{"compound": "orthorhombic MoN", "space_group": "Pnma", "system": "P interstitial, lowest-energy site, P kicks out N and occupies its site, P coordinated by 6 Mo and 7 N, host N displaced off-lattice, P referenced to gas-phase P2", "method": "DFT-r2SCAN", "remark": "not checked against measurements; the defect's cell may have distorted, which slightly raises its energy; the small cell strains the interstitial, raising its energy", "dissolution energy neglecting zero-point vibrations [eV]": 3.60, "ZPE-corrected solution energy [eV]": 3.66}
{"compound": "α-cristobalite SiO2(101) with 4.9 single silanols per nm²", "system": "reaction O-SiMe(NMe2)2* + NH3 → O-SiMe(NH2)(NMe2)* + HNMe2 (co-reactant's ligand exchange; following O-H* + SiMe(NMe2)3 → O-SiMe(NMe2)2* + HNMe2; the grafted Si is bonded to one O of the surface), 1.63 nm² cell", "method": "HSE06-D3(BJ)//r2SCAN+rVV10", "computed thin-slab band gap including surface states before the reaction [eV]": 4.94, "highest occupied level of the slab relative to the vacuum level before the reaction [eV]": -5.80, "E_LUMO − E_vac of the slab before reaction [eV]": -0.86, "computed thin-slab band gap including surface states at the transition state [eV]": 5.44, "computed energy gap of the reacted thin slab including surface states once any gaseous product has left [eV]": 5.76, "slab HOMO energy vs. vacuum after reaction (any gas-phase product removed) [eV]": -6.61}